Simulation summary

Q: What does r2SCAN on r2SCAN+rVV10 geometries give for a C atom (bonded to 2 O and C) of intact adsorbed acetic acid on hydroxylated (-111) surface of monoclinic HfO2 (2.3 terminal OH/nm², 2.3 bridging OH/nm², 2.3 H2O/nm²) (adsorbate coverage of 0.76 per nm²) (remark: at best metastable, as a reacted form is lower; less sure, as electrons probably drifted into a level that the hole pulls down)?
A: The Bader charge of C (with the core hole, counting its charge) is 0.43 e and the adsorbate's gain of Bader electrons with the core hole (which overstates the charge transfer) is 0.30.

Task: estimate the r2SCAN on r2SCAN+rVV10 geometries result for a C atom (bonded to 3 H and C) of intact adsorbed HNEtMe on Ru(0001)-p(2×2)-O (θ = 1/4, hcp sites) (adsorbate coverage of 0.99 per nm²) (remark: the hole is probably overscreened in this small cell).
Answer: Bader charge of C (with the core hole, counting its charge) -1.10 e and adsorbate's gain of Bader electrons with the core hole (which overstates the charge transfer) 0.30

Q: What does r2SCAN on r2SCAN+rVV10 geometries give for a C atom (in C16H41HfN4; bonded to 2 H, N and C; one of 8 alike) of reacted Hf(NEt2)4 (turned into C16H41HfN4 (with H from the slab, on O)) on dimerized Si(100) (2×1) fully covered by OH/H pairs, one per dimer, with the OH groups in line along one side of the row (adsorbate coverage of 0.42 per nm²) (remark: the surface is metastable, as it has a lower form; other products may be lower)?
A: The Bader charge of C (ground state) is 0.40 e, the Bader charge of C (with the core hole, counting its charge) is -0.73 e, the adsorbate's gain of Bader electrons with the core hole (which overstates the charge transfer) is 0.11 and the range of the initial-state C 1s shifts over the like atoms (highest less lowest) is 0.46 eV.

Task: estimate the r2SCAN on r2SCAN+rVV10 geometries result for a C atom (in a molecule with no bond to the surface; bonded to H and 2 N; C-N 1.33 to 1.34 Å) of intact adsorbed 1,2,4-triazole on (0001)-oriented α-Al2O3 with its surface hydroxylated to 15.3 bridging OH per nm² (adsorbate coverage of 0.73 per nm²).
Answer: Bader charge of C (ground state) 1.08 e, Bader charge of C (with the core hole, counting its charge) -0.20 e and adsorbate's gain of Bader electrons with the core hole (which overstates the charge transfer) 0.08